Computed values

## Sm3AlS6 (space group Cmc21, #36)
DFT (r2SCAN) results
remark: 4f moments left out
net magnetic moment: 0.00 μB per atom

## Ba3ZnGa (space group Cmcm, #63)
r2SCAN+rVV10 results
net magnetic moment: 0.00 μB per atom

## Li3TmS3 (space group R-3, #148)
hybrid DFT (HSE06) results
remark: 4f moments left out
net magnetic moment: 0.00 μB per atom

## Sc2NiSi (space group Amm2)
DFT (r2SCAN) results
net magnetic moment: 0.00 μB per atom

## TiVAl2 (space group P4/mmm, #123)
DFT (r2SCAN) results
net magnetic moment: 0.00 μB per atom

## Na2Mg5Ga3 (space group I4/mmm)
DFT (r2SCAN) results
net magnetic moment: 0.00 μB per atom

## Y3Bi2Se (space group C2/m)
r2SCAN+rVV10 results
net magnetic moment: 0.00 μB per atom

## LaBiO3 (space group R3c, #161)
DFT (r2SCAN) results
net magnetic moment: 0.00 μB per atom

## Zr3Pd4Si4 (space group Immm, #71)
DFT (r2SCAN) results
net magnetic moment: 0.00 μB per atom

## Sr2TaN3 (space group C2/c)
hybrid DFT (HSE06) results
net magnetic moment: 0.00 μB per atom

## CdSc2O4 (space group Fd-3m, #227)
r2SCAN+rVV10 results
net magnetic moment: 0.00 μB per atom

## Cs3MnH5 (space group I4/mcm, #140)
DFT (r2SCAN) results
net magnetic moment: 0.00 μB per atom